## Mg₂In₃GaO₈ (R3̄m, #166)
SevenNet-l3i5 (machine-learned potential) results
polycrystalline shear modulus in the Voigt-Reuss-Hill approximation: 58.06 GPa
E_VRH: 152.6 GPa
Γ-point frequency of the computational cell's topmost phonon branch: 587.9 cm-1
excess enthalpy over a mechanical mixture of Fd3̄m MgGa₂O₄ and Fd3̄m MgIn₂O₄: 24.10 meV per atom
ν_H: 0.314
polycrystalline longitudinal sound velocity: 6.223 km s⁻¹

## ordered SrTe₀.₂₅Se₀.₇₅ (Pm3̄m, #221)
PET-OMAD-S (machine-learned potential) results
polycrystalline shear modulus in the Voigt-Reuss-Hill approximation: 25.85 GPa
E_VRH: 65.21 GPa
Γ-point frequency of the computational cell's topmost phonon branch: 169.9 cm-1
excess enthalpy over a mechanical mixture of Fm3̄m SrTe and Fm3̄m SrSe: 30.06 meV per atom
ν_H: 0.262
polycrystalline longitudinal sound velocity: 4.117 km s⁻¹

## Y2ScInN4 (R3m)
PET-MAD-S 1.6 (machine-learned potential) results
polycrystalline shear modulus in the Voigt-Reuss-Hill approximation: 103.9 GPa
E_VRH: 257.9 GPa
elastic stiffness c11: 321.8 GPa
elastic stiffness c12: 94.80 GPa
elastic stiffness c13: 80.88 GPa
elastic stiffness c33: 339.4 GPa

## ordered In₀.₇₅Ga₀.₂₅Sb (P4̄3m, #215)
PET-OMAD-S (machine-learned potential) results
polycrystalline shear modulus in the Voigt-Reuss-Hill approximation: 21.32 GPa
E_VRH: 54.76 GPa
Γ-point frequency of the computational cell's topmost phonon branch: 190.8 cm-1
excess enthalpy over a mechanical mixture of F4̄3m InSb and F4̄3m GaSb: 9.75 meV per atom
ν_H: 0.284
Vickers hardness (empirical model): 3.219 GPa

## CdZnAl₃GaO₈ (R3m, #160)
MACE-MPA-0 (machine-learned potential) results
polycrystalline shear modulus in the Voigt-Reuss-Hill approximation: 71.60 GPa
E_VRH: 188.2 GPa
Γ-point frequency of the computational cell's topmost phonon branch: 759.8 cm-1
excess enthalpy over a mechanical mixture of F4̄3m CdZnGa₄O₈ and F4̄3m CdZnAl₄O₈: 4.738 meV per atom
ν_H: 0.314
polycrystalline longitudinal sound velocity: 7.173 km s⁻¹

## Co₃NiAg₄Cu₈ (P3m1, #156)
EAM (force field) results
polycrystalline shear modulus in the Voigt-Reuss-Hill approximation: 32.45 GPa
E_VRH: 89.70 GPa
elastic stiffness c11: 164.4 GPa
elastic stiffness c12: 111.7 GPa
elastic stiffness c13: 90.86 GPa
elastic stiffness c33: 230.2 GPa

## CuAu-ordered GaSb₀.₅As₀.₅
MACE-MPA-0 (machine-learned potential) results
polycrystalline shear modulus in the Voigt-Reuss-Hill approximation: 27.45 GPa
E_VRH: 69.79 GPa
excess enthalpy over a mechanical mixture of F4̄3m GaSb and F4̄3m GaAs: 24.44 meV per atom
ν_H: 0.271
polycrystalline longitudinal sound velocity: 4.093 km s⁻¹
polycrystalline shear wave velocity: 2.293 km s⁻¹

## NbMoCN (P3m1, #156)
PET-MAD-S 1.6 (machine-learned potential) results
polycrystalline shear modulus in the Voigt-Reuss-Hill approximation: 153.3 GPa
E_VRH: 386.6 GPa
elastic stiffness c11: 490.3 GPa
elastic stiffness c12: 234.6 GPa
elastic stiffness c13: 97.38 GPa
elastic stiffness c33: 583.4 GPa